According to SevenNet-0 (machine-learned potential), SiGe3C4 [P-43m] (uniaxially strained by +2% along [001]) has an E_strain of 2.830 meV/atom and a σ_uniaxial (tensile > 0) of 3.893 GPa. At the DFT (PBEsol) level, L12 TaCo3 (+1.5% isotropic strain within the (111) plane) (remark: doubtful) shows an E_strain of 9.006 meV/atom. According to PET-OMat-S (machine-learned potential), a 2D sheet of Mn2VSbTe5 (isotropic in-plane strain of +2%) has an E_strain of 4.425 meV/atom and an avg. in-plane σ2D (tension > 0) of 2.170 N/m. According to DFT (PBE), chalcopyrite CuInS2 [I-42d] (+2% isotropic strain within the (001) plane) has an E_strain of 3.318 meV/atom and a ⟨σ∥⟩ (tension positive) of 1.301 GPa.